First-principles data

AuCo₃N [Pm-3m] by OFR2 -> density of electronic states g(E) within roughly 0.4 eV on either side of the Fermi level 0.837 states/eV per atom, spin polarization around the Fermi energy -68.24 %, highest spin moment of any atom 1.474 Bohr magnetons
Ga5N3Se3 [Pmm2] by DFT-HSE06 (remark: doubtful: it includes the strain energy of another functional's geometry) -> formation energy -0.4 eV atom⁻¹
Pd₂B [Pnnm] by optB86b-vdW -> density of electronic states g(E) within roughly 0.4 eV on either side of the Fermi level 0.268 states/eV per atom
IrNb, (001) film, around 10 angstroms thick, outermost niobium swapped out for tantalum by DFT-PBEsol -> mean nearest-neighbour (NN) spacing 2.684 Å, thickness between the outermost atoms 7.586 Å, first-neighbor distance from a substitutional site to the film's host atoms 2.651 Å
Zn₂Cd₅Se₃Te₄ [P1], neutral Zn on the Te site (site 3 of 4), supercell of 28 atoms by GW (G0W0 from HSE06) (remark: doubtful) -> calculated largest eigenvalue gap in the neighborhood of the Fermi level 1.113 eV, calculated energy gap between occupied and unoccupied states 1.113 eV
AuRu₄Sc₅ [P4/mmm] by DFT-PBEsol (remark: without LO-TO splitting) -> highest phonon wavenumber at q = 0 (without LO–TO splitting) 317 1/cm
ordered Sc₂Hf₀.₅Ti₀.₅O₅ [Cm] by r2SCAN+D3(BJ) -> calculated largest eigenvalue gap in the neighborhood of the Fermi level 3.724 eV, calculated energy gap between occupied and unoccupied states 3.724 eV
AlHg₂CuS₄ [I-4], Au substitutional on Hg (site 2 of 2), 1 in every 10 substituted by vdW-DF-cx (remark: doubtful) -> total spin moment ms of the cell 0.390 Bohr magnetons, highest spin moment of any atom 0.067 Bohr magnetons
PtCoSe₄ [P2/m], sheet, layer count 1 by DFT-PBEsol (remark: doubtful: it includes the strain energy of another functional's geometry) -> formation energy -0.3 eV atom⁻¹
SnPd₅Se [P4/mmm] by DFT (LDA) -> density of electronic states g(E) within roughly 0.4 eV on either side of the Fermi level 0.587 states/eV per atom
RhTa(101) slab [P4/mmm], 18.2 Å slab by DFT-PBEsol -> work function Φ 4.5 eV
K2NiF4-type ZrBa₂O₄ by HISS -> calculated largest eigenvalue gap in the neighborhood of the Fermi level 5.419 eV, calculated energy gap between occupied and unoccupied states 5.419 eV